| formula | space group | case | theory | result |
|---|---|---|---|---|
| tetragonal AsInNi6 | P4/mmm | - | DFT (r2SCAN) | logarithmic volume derivative of the magnetic moment 5.71; inverse volume compressibility 190 GPa |
| orthorhombic AsNSr4Te | Cmcm | - | r2SCAN+rVV10 shifted to the HSE06 gap | index of refraction along a at a wavelength of 589 nm 2.94; nb(589 nm) 2.82; n (E ∥ c, λ = 589 nm) 2.97 |
| cubic HgRh2Se4 | Fd-3m | - | DFT (r2SCAN) | average electron effective mass 0.31 m0 |
| rhombohedral ordered Rb0.5Na0.5HgBr3 | R-3 | - | hybrid DFT (HSE06) | calculated Eg 3.24 eV |
| MnZn2 | I41/amd | - | DFT (r2SCAN) | Mn-3d N(EF) per eV per Mn atom 1.02; Zn-3d N(EF) per eV per Zn atom 0.013 |
| monoclinic Cl8Ga2Sr | P2/c | - | r2SCAN+rVV10 shifted to the HSE06 gap | long-wavelength index of refraction 1.71; electronic dielectric constant 2.92; index of refraction at 589 nm 1.73; birefringence in the long-wavelength limit 0.025; Δn at 589 nm 0.027; Abbe coefficient 44 |
| tetragonal AlCo2Ir2Mn2Si | P-4m2 | - | DFT (r2SCAN) | nearest-neighbour Ir–Si distance 2.50 angstrom; nearest-neighbour Mn–Ir distance 2.50 angstrom; nearest-neighbour Mn–Co distance 2.52 angstrom; nearest-neighbour Co–Al distance 2.55 angstrom |
| orthorhombic FeO4Se | Pmn21 | - | hybrid DFT (HSE06) | maximum absolute local magnetic moment on Fe (atomic-sphere integration) 3.47 μ_B |
| TiRe | Pm-3m | - | DFT (r2SCAN) | average partial charge on titanium by Bader partitioning 1.34 e; average partial charge on rhenium by Bader partitioning -1.34 e |
| hexagonal Ca2In12Pd7 | P-6 | - | DFT (r2SCAN) | enthalpy of formation -0.55 eV/atom |
| monoclinic P2SbTe3Y6 | C2/m | - | r2SCAN+rVV10 | modulus of rigidity 46.4 GPa; modulus of elasticity 115 GPa; Poisson coefficient 0.24; ρ 5.65 g/cm³; inverse volume compressibility 72.7 GPa; universal anisotropy index A^U 0.84 |
| orthorhombic Ca2SnTe4 | Pnma | 119Sn Mössbauer spectrum | r2SCAN+rVV10 | δ(Sn) relative to CaSnO3 or SnO2 1.77 mm/s; ΔEQ(Sn) 0.11 mm/s; main component Vzz of the EFG tensor at Sn -1.36 ×10²¹ V/m²; η of the EFG at Sn 0.19 |
| Ti3Cu2Au | P4mm | - | DFT (r2SCAN) | average volume per atom 15.2 A^3/atom |
| tetragonal ClO4Rb2 | P42/mnm | - | r2SCAN+rVV10 | m(O) 0.45 μ_B |
| orthorhombic Ca2Ga4Pd3 | Cmce | - | DFT (r2SCAN) | average Bader volume per Ca atom 13.6 Å3; average Bader volume per Pd atom 21.8 Å3; average Bader volume per Ga atom 18.1 Å3 |
| SrMoON2 | Pmc21 | - | DFT (r2SCAN) | E_hull 29 meV per atom; atomization energy per atom 5.41 eV/atom; ρ 5.53 g/cm³ |
| hexagonal B3F12Sc | P63/m | - | DFT (r2SCAN) | average electron effective mass 12.00 m0 |
| Hf2NiRu | P4/mmm | - | DFT (r2SCAN) | product of resistivity and electron mean free path along the least favourable axis 20.3 ×10⁻¹⁶ Ω m² |
| monoclinic CaSe6Y5 | C2/m | - | DFT (r2SCAN) | calculated Eg 0.00 eV |
| tetragonal MgSn4V | I4/mcm | - | DFT (r2SCAN) | modulus of rigidity 33.9 GPa; modulus of elasticity 86.1 GPa; Poisson coefficient 0.27; ρ 6.60 g/cm³; inverse volume compressibility 62.8 GPa; universal anisotropy index A^U 0.01 |
| orthorhombic In2O5Sn | Cmcm | - | DFT (r2SCAN) | number of 5p electrons per indium atom in filled states 0.7; DOS-weighted average of E − E_VBM over occupied In 5p states -2.69 eV; number of 2p electrons per oxygen atom in filled states 5.0; DOS-weighted average of E − E_VBM over occupied O 2p states -1.91 eV |
| Ba2Ag2Sn | C2/c | - | DFT (r2SCAN) | negative of the ratio of the real to the imaginary part of the permittivity at 633 nm 0.12; solar absorptance αs (opaque) 47 %; luminous transmittance of a 10 nm thick film 32 %; hyperbolic spectral bandwidth Δ(ħω) 0.00 eV; average imaginary part of the interband relative permittivity (800–2500 nm) 32 |
| trigonal Ra3S2Se | P-3m1 | - | hybrid DFT (HSE06) | calculated smallest direct band-gap energy Eg,dir 3.20 eV; calculated band gap with SOC 2.98 eV; calculated lowest direct energy gap with spin–orbit effects 2.98 eV |
| hexagonal CaCu2Ga | P63/mmc | - | DFT (r2SCAN) | average volume per atom 18.8 A^3/atom |